ScInGaCrO₆ (space group R3, no. 146)
functional: DFT-HSE06
elastic Debye temperature: 601.2 K

Si₇C₅Ge₂ (space group Imm2, no. 44), tin-for-germanium substitution (SnGe), 1 in 4
functional: DFT-PBEsol
substitution energy: 1.05 eV

Ti₄ZnGeC₂ (space group P6̄m2, no. 187), fluorine-for-carbon substitution (FC), 1 in 8
functional: optB88-vdW
density of states within about 0.4 eV of the Fermi level: 0.529 states/eV per atom

MgLa₂Y (space group C2/m, no. 12), (100) facet, 10.5 Å film
functional: DFT-PBEsol
work function: 3.14 eV

ilmenite CdSnO₃ (space group R3̄, no. 148), iron-for-tin substitution (FeSn), 1 in 8
functional: DD-RSH-CAM
remark: doubtful
computed widest gap near the Fermi level: 2.268 eV
measured: undoped CdSnO3 (ilmenite, R-3): band gap 3.07 eV

Ni₂Se₃S, neutral selenium antisite on the nickel site (SeNi) (next to 2 S and 4 Se) in a sheet, 36-atom cell
functional: DFT-HSE06
computed widest gap near the Fermi level: 0.577 eV
computed gap between filled and empty levels: 0.577 eV

alpha-UO3 (space group P-3m1), (10-10) surface, 16.3 Å film
functional: rVV10+U
surface energy: 0.87 J/m2

Au₃VSe₄ (space group P4̄3m, no. 215), chlorine-for-selenium substitution (Cl_{Se}), 1 in 16
functional: AM05
remark: doubtful: it includes the strain energy of another functional's geometry
substitution energy: -0.02 eV

Rb₂PdN₂O₄Cl₂ (space group Cmce, no. 64), neutral copper interstitial defect (Cuᵢ), 44-atom cell, from the pure elements
functional: r2SCAN+D3(BJ)
formation energy: 1.97 eV

Sr2Ag3Zn (space group Fmmm), Ba substituting for Sr (next to 8 Ag and 4 Zn), 1 in 12
functional: DFT-HSE06
substitution energy: 0.03 eV

NaYTl2Cl6 (space group R-3)
functional: DFT-HSE06
mean electron effective mass: 0.66 m_e

Mg3RhCu2 (space group P4/mmm), (110) surface, 4.4 Å film
functional: DFT-HSE06
density of states within about 0.2 eV of the Fermi level: 0.433 states/eV per atom

RhCu4Al5 (space group P4/m), (110) surface, 18.6 Å film
functional: DFT-HSE06
density of states within about 0.2 eV of the Fermi level: 0.219 states/eV per atom

Rh5Cu (space group C2/m), (110) surface, 13.6 Å film
functional: DFT-r2SCAN
work function: 4.60 eV

CsLi3Ta3NbS12 (space group R-3)
functional: DFT-r2SCAN
remark: doubtful
hole mass (harmonic mean over directions): 0.145 m_e

LiSc2TaO6 (space group R3), neutral Sc vacancy (site 2 of 2), 70-atom cell, from the pure elements
functional: r2SCAN+D3(BJ)-ATM
formation energy: 14.58 eV

BaPt₂InSn (space group P1̄, no. 2)
functional: r2SCAN+SOC
density of states within about 0.4 eV of the Fermi level: 0.525 states/eV per atom

VCoGe (space group Pnma), (010) surface, 5.5 Å film
functional: DFT-r2SCAN
remark: doubtful
density of states within about 0.2 eV of the Fermi level: 0.623 states/eV per atom
spin polarisation near the Fermi level: -5.05 %
largest spin moment on one atom: 1.721 μB

RbK3Ag2Sb2 (space group Pm), neutral Sb-on-Ag antisite, 32-atom cell
functional: DFT-HSE06
computed gap between filled and empty levels: 0.000 eV

SrGeSe₃ (space group C2/m, no. 12)
functional: DFT-HSE06
computed widest gap near the Fermi level: 2.023 eV
computed gap between filled and empty levels: 2.023 eV

LaYSiO₅ (space group Pc, no. 7), antimony-for-silicon substitution (SbSi) (site 1 of 2), 1 in 4
functional: SevenNet-0 (machine-learned potential)
substitution energy: 6.04 eV

Zr₄ZnGa (space group P4/mcc, no. 124), (101) facet, 6.1 Å film
functional: DFT-r2SCAN
surface energy: 1.75 J/m2

InSb₃STe₅ (space group Cm, no. 8), sheet, 1 layer
functional: HISS
remark: doubtful
electron affinity: 4.56 eV

Ra₂TeF₂ (space group I4/mmm, no. 139)
functional: r2SCAN+D3(BJ)-ATM
remark: doubtful
hole mass (harmonic mean over directions): 0.695 m_e

SrAl2Se2Te2 (space group Cccm)
functional: B3PW91
computed widest gap near the Fermi level: 3.356 eV
computed gap between filled and empty levels: 3.356 eV

Mn2Fe2Co (space group R-3m)
functional: DFT-PBEsol
remark: without LO-TO splitting
highest zone-center phonon frequency: 302 cm-1

NaSnF₂Cl (space group P2₁/m, no. 11), (010) facet, 9.9 Å film
functional: HISS
computed smallest direct gap: 5.234 eV

LiLa₂O₃H (space group Immm, no. 71)
functional: DFT-PBEsol
volume: 12.1 Å³/atom

Rb₈Na₄Bi₃As (space group Imm2, no. 44)
functional: DFT-PBEsol
mean distance from As to its 3 nearest neighbours: 3.205 Å

Co₂Ge₃ (space group C2/c, no. 15), (010) facet, 9.9 Å film
functional: DFT (LDA)
work function: 4.60 eV

Hf₂CuZn₆ (space group P3̄m1, no. 164)
functional: DFT-PBEsol
remark: without LO-TO splitting
highest zone-center phonon frequency: 278 cm-1

Ir₂SnPb₇ (space group Cm, no. 8)
functional: DFT-r2SCAN
mean distance from Sn to its 2 nearest neighbours: 2.715 Å
mean distance from Pb to its 2 nearest neighbours: 2.889 Å